* low-density amorphous InGaZnO₄ (4.75 g/cm³), O atom (bonded to 1 In and 2 Ga; 2.93 Å from the defect) at an O vacancy holding one H (charge +1; as H on metal; the missing O was bonded to 1 In, 2 Ga and 1 Zn; nearest metals Ga at 1.9 Å, Ga at 2.2 Å, In at 2.3 Å, Zn at 2.5 Å and Ga at 3.0 Å): LAK on r²SCAN geometries (remark: such values missed their lab check; a learned potential made the glass) NQCC C_Q for ¹⁷O 5.41 MHz
* one W atom filling a monovacancy 2.2 Å beneath the Ta(110) surface: RPBE on rescaled rev-vdW-DF2 geometries (remark: the same calculation in rev-vdW-DF2 missed its lab check on pure metals) formation energy of substitutional W on the Ta site (referenced to the elemental solids) -0.14 eV, segregation energy E_seg with respect to the same type of site at a depth of 4.6 Å (negative if this site is favoured) 0.05 eV
* alpha-cristobalite SiO₂ (101) surface carrying 4.9 × 10¹⁴ NH₂/cm², band of the C-H stretch of CH2 bonded to C and N (mixed with the antisymmetric C-H stretch of CH3 bonded to C; the higher in wavenumber of 2 such; one mode per cell) at the reacting site after the step N-H* + Hf(NEtMe)4 → N-Hf(NEtMe)3* + HNEtMe, cell covering 1.6 square nanometres: PBEsol (remark: such values missed their lab check in r2SCAN+rVV10; one of several forms of this termination; the product may have lower forms) band position (harmonic approximation) 3008 1/cm
* gaseous Al(NH2)2⁺, singlet, cation of: diamidoaluminium: ωB97X-D3(BJ) distance from the aluminum centre to a ligand nitrogen atom 1.713 Å, angle N-Al-N 180 degrees
* cubic copper (Cu) in Fm3̄m, migration of the phosphorus interstitial, exposed to P2 at 1 bar, extrapolated from infinite dilution, ignoring compound formation: RPBE + harmonic transition-state theory on rescaled r²SCAN geometries and vibrations (remark: not checked against measurements) base-10 logarithm of the permeability in atoms per meter per second at 100 °C -9.3, base-10 logarithm of the permeability in atoms per meter per second at 400 °C 2.9, base-10 logarithm of the permeability in atoms per meter per second at 800 °C 8.7
* clean (110) facet of Mo, reaction Et2S → C2H5S* + C2H5* (Et2S = diethyl sulfide), 1.12 nm² slab cell, gas phase at 10 Pa: transition-state theory on rev-vdW-DF2//r²SCAN+rVV10 (remark: this method missed its lab check on sticking probabilities; with estimated vibrations) log10 of the forward rate constant from the adsorbed state (s⁻¹) at 250 °C 6.5
* Pca2₁ Hf₀.₅Zr₀.₅O₂ with 6.25% Ga on cation sites, compensated by vacancies on 1.56% of O sites, stress-free, one Hf₁₅Zr₁₅Ga₂O₆₃ SQS, monodomain, 1 = long axis, 3 = polarization direction with fluorite as the nonpolar reference: r²SCAN+rVV10 clamped-ion contribution to the piezoelectric constant e33 0.58 C/m2, internal-strain part of the piezoelectric stress constant e33 -1.82 C/m2, unrelaxed-ion elastic constant C33 443 GPa
* bare Rh(111), reaction N2H4 → NHNH2* + H* (dissociative adsorption), 0.99 nm² cell: rev-vdW-DF2//r²SCAN+rVV10 (remark: not checked against measurements; its electronic state is in doubt; r2SCAN+rVV10's magnetism here may be an artefact) pre-reaction adsorption energy, negative when bound -1.55 eV, reaction energy relative to the separated reactants -1.47 eV, reaction energy for the lowest-energy site found, from separated reactants to product -1.94 eV
* the coincidence interface of Cu(111) with Ta-terminated rock-salt TaN(111), matched at 13:9 surface cells, rotated by 13.9°, TaN strained by -2.3% and -2.3%: r²SCAN+rVV10 (remark: the same calculation in r2SCAN missed its lab check; an idealized interface; the partner has distorted) work of adhesion (W_adh) 4.71 J/m²
* beta-trisilicon tetranitride, nitrogen vacancy defect adjacent to a germanium atom occupying a silicon lattice site, charge 0, spin 1/2, on the N site with 3 Si at a mean 1.73 Å, about Cs symmetry, nucleus: N with 3 Si at 1.74 to 1.75 Å, 1.74 Å from the atom with the most spin: r²SCAN on HSE06 geometries (remark: in a test radical the isotropic part was over 25% off the all-electron value) ¹⁴N Fermi contact hyperfine constant 13.7 MHz, axial part b of the ¹⁴N hyperfine interaction (A∥ = a_iso + 2b) 1.15 MHz
* amorphous indium-zinc oxide (1:1 In:Zn), O atom (bonded to 1 In and 3 Zn; 3.24 Å from the defect) at interstitial H (charge -1; as a hydroxyl; nearest metals Zn at 2.2 Å, Zn at 2.4 Å, In at 2.6 Å, In at 2.6 Å and In at 2.7 Å): HSE06 on r²SCAN geometries (remark: such values missed their lab check; a learned potential made the glass; metals trap two of the electrons, and in HSE06 such forms are almost never as stable as charge +1; includes a lasting rearrangement of the glass) NQCC C_Q for ¹⁷O 2.47 MHz
* gaseous ZnMe(OH), name: hydroxo(methyl)zinc: PBE0-D3(BJ)//ωB97X-D3(BJ) (remark: not checked against measurements; more diffuse functions might bind the anion more; the ion is at best metastable) adiabatic electron affinity -0.12 eV, anion vertical detachment energy 0.18 eV
* bare GaN(101̄0) surface, recoil ejection of N from the surface, kick 25° from the outward normal at a random open azimuth to the N atom, which has 3 N-Ga bonds to the surface and is outermost, 0.99 nm² cell at 0 K: r²SCAN molecular dynamics (remark: not checked against measurements; from the kinematics of one elastic head-on hit from behind, so not a sputtering threshold) minimum incident He ion energy to reach the recoil threshold 12.2 eV, minimum incident Ne ion energy to reach the recoil threshold 8.69 eV, minimum incident Ar ion energy to reach the recoil threshold 10.9 eV, minimum incident Kr ion energy to reach the recoil threshold 17.1 eV, minimum incident Xe ion energy to reach the recoil threshold 24.1 eV, incident e⁻ energy at the onset of ejection by direct momentum transfer 51.1 keV
* gas-phase reaction SiI2(CH3)2 → SiI2CH3 + CH3: a collision-limit estimate on ωB97M-V//PBE0-D3(BJ) with Lindemann falloff (remark: not checked against measurements) upper-limit log10 k (k in s⁻¹) at 300 °C with 100 Pa of N₂ as bath gas -15.4
* amorphous HfO2 with 6.7 OH per nm², reaction O-H* + Hf(MeCp)2Me(OMe) → O-Hf(MeCp)2(OMe)* + CH4 (Hf(MeCp)2Me(OMe) = methoxo(methyl)bis(methylcyclopentadienyl)hafnium) at a full inhibitor layer of acetylacetone (enol) (bound by Hacac + OH* → C5H7O2* + H2O; 3.3 per nm²), less one molecule per cell,, 1.19 nm² cell, gas at 10 Pa: transition-state theory on r²SCAN+rVV10 (remark: not checked against measurements; an unconfirmed saddle; one patch of a glass that a learned potential made; with estimated vibrations) Arrhenius activation energy of the reaction from the adsorbed state at 250 °C 1.91 eV, log10 of the pre-exponential factor for the reaction from the adsorbed state in s⁻¹ at 250 °C 10.1, log10 of the forward rate constant from the adsorbed state (s⁻¹) at 250 °C -8.3, log10 of the backward rate constant (s⁻¹) at 250 °C -7.4, log10 of the reaction probability at 250 °C -19.9
* clean (0001) facet of Ru, reaction Ru(chd)(CO)3 → C9H7O3Ru* + H* (by C-H scission; Ru(chd)(CO)3 = tricarbonyl(1,3-cyclohexadiene)ruthenium) at a full inhibitor layer of pyridine (bound by pyridine → pyridine*; 2.5 per nm²), 1.57 nm² slab cell, gas phase at 10 Pa: transition-state theory on rev-vdW-DF2//r²SCAN+rVV10 (remark: not checked against measurements; the inhibitors move aside, over an unknown barrier; with estimated vibrations) log10 of the forward rate constant from the adsorbed state (s⁻¹) at 250 °C -4.2